{"formula": "Cu2SiTe3", "sg": "Cc", "xc": "HSE06", "calculated minimum vertical gap between the valence and conduction bands [eV]": 1.00}
{"formula": "Mg2Pd5", "sg": "C2/c", "xc": "r2SCAN", "atomic volume [Å³ per atom]": 15.3}
{"formula": "Rb2LiAlF6", "sg": "Fm-3m", "xc": "AFQMC on the volume (with the RPA's size correction and r²SCAN's curve)", "bulk modulus from auxiliary-field quantum Monte Carlo [GPa]": 52, "AFQMC atomic volume [Å³ per atom]": 12.97}
{"formula": "BaAgP", "sg": "P63/mmc", "case": "(10-13) surface", "xc": "r2SCAN", "surface formation energy [J/m²]": 0.73}
{"formula": "Li3SbSe4", "sg": "I-42m", "xc": "the RPA on the volume (on r²SCAN's orbitals)", "RPA atomic volume [Å³ per atom]": 24.79}
{"formula": "chalcopyrite BeGeAs2", "xc": "the RPA on a second structure type (on r²SCAN's orbitals)", "random phase approximation (RPA) energy difference, α-NaFeO2-type minus given structure [meV per atom]": 492, "absolute RPA energy difference from the α-NaFeO2-type structure [meV per atom]": 492}
{"formula": "BaV3O8", "sg": "Cm", "xc": "r2SCAN", "atomic volume [Å³ per atom]": 12.9}
{"formula": "Ta2VO6", "sg": "P4_2/mnm", "xc": "PBEsol+DMFT at 600 K, paramagnetic", "DMFT instantaneous local magnetic moment [μ_B]": 2.996, "DMFT local moment m_loc on long timescales [μ_B]": 2.90, "DMFT gap in the paramagnetic phase [eV]": 2.2}